Simulation summary

* Nb1 Ru1 (#221): PET-MAD, harmonic, on a structure that the potential relaxed and DFT didn't MLIP-predicted lowest ω_opt(Γ) (< 0 if imaginary) 177 cm^-1, highest zone-centre mode wavenumber from an ML force field neglecting LO/TO splitting 177 cm^-1, lowest phonon frequency at cell-doubling wavevectors from a machine-learning potential (negative if imaginary) 86 cm^-1, largest imaginary phonon frequency from a machine-learning potential (given as negative, 0 if none) 0 cm^-1, highest phonon frequency from a machine-learned interatomic potential 219 cm^-1, average phonon frequency from a machine-learning interatomic potential 138 cm^-1
* Ba1 Hf1 Ni2 O6 (#12): PET-OMat, harmonic, on a structure that the potential relaxed and DFT didn't MLIP-predicted lowest ω_opt(Γ) (< 0 if imaginary) 72 cm^-1, highest zone-centre mode wavenumber from an ML force field neglecting LO/TO splitting 756 cm^-1, lowest phonon frequency at cell-doubling wavevectors from a machine-learning potential (negative if imaginary) 35 cm^-1, largest imaginary phonon frequency from a machine-learning potential (given as negative, 0 if none) 0 cm^-1, highest phonon frequency from a machine-learned interatomic potential 805 cm^-1, average phonon frequency from a machine-learning interatomic potential 296 cm^-1